Computed values

Within r2SCAN+rVV10//rev-vdW-DF2, the elementary step CCHCHCHC(C)CHC* + O* → CCHC(C)CHCHCC* + OH* on Ru(0001) (remark: the same calculation in rev-vdW-DF2 missed its lab check) is found to have a ΔE‡ from the separately adsorbed reactants of 2.17 eV.
Within rev-vdW-DF2, the reaction Co(CH2CHCH2)* + O* → Co(CH2CHCH)* + OH* on Co(0001) (remark: this method missed its lab check) is found to have a ΔE‡ from the separately adsorbed reactants of 1.15 eV.
N(CH$_3$)$_2$* + N$_2$H$_4$* → HN(CH$_3$)$_2$* + NH$_2$NH* on W(110) was studied in rev-vdW-DF2 (remark: this method missed its lab check), where its ΔE‡ from the separately adsorbed reactants equals 0.53 eV.
MoF$_6$* + BH$_2$* → MoF$_5$* + BH$_2$F* on Mo(110) was studied in RPBE//rev-vdW-DF2 (remark: an adsorbed state has a lower form, perhaps behind a barrier; the path may rise further; a lower minimum lies just before the saddle; only an estimate, as no saddle converged; further bonds break past the saddle; the top lies below the separated reactants or products), where its ΔE‡ from the separately adsorbed reactants equals -0.01 eV.
Within r2SCAN+rVV10//rev-vdW-DF2, the reaction cyclo[CCH2CH2CHCHCH2CH2CH]* + O* → cyclo[CCH2CH2CHCCH2CH2CH]* + OH* on Ir(111) (remark: the same calculation in rev-vdW-DF2 missed its lab check) is found to have a ΔE‡ from the separately adsorbed reactants of 1.37 eV.
conversion of surface-bound cyclo[CH(O)CHCHCHCHCH] to cyclo[CCHCH(O)CHCHCH] by O adatoms, with OH* as co-product, on Rh(211) was studied in rev-vdW-DF2 (remark: this method missed its lab check; a lower minimum lies just before the saddle), where its ΔE‡ from the separately adsorbed reactants equals 1.03 eV.
TiF_ads + H_ads -> Ti_ads + HF_ads on Al$_3$Ti(110) (Al-terminated) was studied in optB88-vdW//rev-vdW-DF2 (remark: the same calculation in rev-vdW-DF2 missed its lab check; a lower minimum lies just before the saddle), where its ΔE‡ from the separately adsorbed reactants equals 2.47 eV.
the surface reaction Ti(NH)Cl$_3$(ads) + H(ads) → Ti(NH)Cl$_2$(ads) + HCl(ads) on N/Ti-terminated TiN(100) was studied in rev-vdW-DF2 (remark: this method missed its lab check; only an estimate, as no saddle converged; a reactant or product has no intact minimum), where its ΔE‡ from the separately adsorbed reactants equals 2.71 eV.
Within optB88-vdW//rev-vdW-DF2, adsorbed MoI$_2$ + adsorbed H → adsorbed MoI + adsorbed HI on Si-terminated tetragonal MoSi$_2$(112) (remark: the same calculation in rev-vdW-DF2 missed its lab check; the saddle has no imaginary mode on a rigid slab; the top lies below the separated reactants or products) is found to have a ΔE‡ from the separately adsorbed reactants of 1.87 eV.
the surface reaction MoCl$_2$* + H* → MoCl* + HCl* on the Si-terminated Mo$_5$Si$_3$(110) surface was studied in optB88-vdW//rev-vdW-DF2 (remark: the same calculation in rev-vdW-DF2 missed its lab check; only an estimate, as no saddle converged), where its ΔE‡ from the separately adsorbed reactants equals 2.14 eV.
adsorbed WO(OH) + adsorbed H → adsorbed WO + adsorbed H$_2$O on Si-terminated tetragonal WSi$_2$(112) was studied in r2SCAN+rVV10//rev-vdW-DF2 (remark: the same calculation in rev-vdW-DF2 missed its lab check; the saddle is only one stage's, and another may be higher; DFT didn't follow the whole path), where its ΔE‡ from the separately adsorbed reactants equals 1.94 eV.
the elementary step *Al(CH$_3$CH(CH$_2$)CH$_3$) + *H → *Al + *CH$_3$CH(CH$_3$)CH$_3$ on the Al/Sc termination of Al$_3$Sc(111) was studied in RPBE//rev-vdW-DF2, where its ΔE‡ from the separately adsorbed reactants equals 2.04 eV.